{"formula": "V2AlC (0001)/Fe (110) interface", "xc": "r²SCAN+rVV10", "work of separation [J/m²]": 5.41, "shortest distance across [Å]": 2.34, "contact potential [eV]": -0.04}
{"formula": "Ir3Si4 (100) contact on CuRhO2 (11-20)", "xc": "r²SCAN+rVV10 with HSE06 band edges", "remark": "this method failed a lab check: a barrier's change between two metals on one substrate", "electron barrier [eV]": 1.34, "hole barrier [eV]": 0.95}
{"formula": "ZrNi2Si2 contact on GaN (10-10)", "xc": "r²SCAN with HSE06 band edges", "remark": "this method failed its lab check", "electron barrier [eV]": 0.71, "hole barrier [eV]": 2.44}
{"formula": "crystalline Tc/amorphous Al2O3 interface, with 4.5 interfacial O atoms per nm²", "xc": "r²SCAN", "remark": "a learned potential made the glass", "work function of the parted electrode [eV]": 5.445, "unrelaxed work of separation [J/m²]": 2.127}
{"formula": "MoSe2 on SnSb2Te4", "xc": "HSE06 with r²SCAN's spin-orbit shift", "theoretical lower sheet's gap [eV]": 0.585, "theoretical upper sheet's gap [eV]": 1.795}
{"formula": "WIr contact on In2AsP (001)", "xc": "r²SCAN with HSE06 band edges", "remark": "this method failed its lab check", "electron barrier [eV]": 0.16, "hole barrier [eV]": 0.59}
{"formula": "Y3Si5 contact on Si (110), with interfacial Ba", "xc": "r²SCAN", "interface energy [J/m²]": 0.60}
{"formula": "interface of GaAs1−xPx (x = 0.125) with MgS1−xTex (x = 0.0625), coherently strained to (110)-oriented Ge", "xc": "HSE06 + spin-orbit coupling", "hole barrier from the first layer into the second [eV]": 1.797, "theoretical first layer's gap [eV]": 1.388, "theoretical second layer's gap [eV]": 3.636}
{"formula": "CaF2 (111) covered by BP (111)B", "xc": "r²SCAN+rVV10 with HSE06 band edges", "valence offset (film less substrate) [eV]": 5.67, "conduction offset (film less substrate) [eV]": -1.88}
{"formula": "ZnSiAs2 (110)/cubic ZnS (110) interface", "xc": "r²SCAN+rVV10", "work of separation [J/m²]": 1.44, "shortest distance across [Å]": 2.24, "interface dipole [eV]": 0.09}
{"formula": "TaRu on GaP(001)", "xc": "r²SCAN with HSE06 band edges", "remark": "this method failed its lab check", "electron barrier [eV]": 1.05, "hole barrier [eV]": 1.19}
{"formula": "Si3Ge/amorphous La0.9Si0.1O1.55 interface", "xc": "r²SCAN with hybrid band edges", "remark": "a learned potential made the glass; this method failed its lab check", "electron barrier [eV]": 2.328, "hole barrier [eV]": 2.198}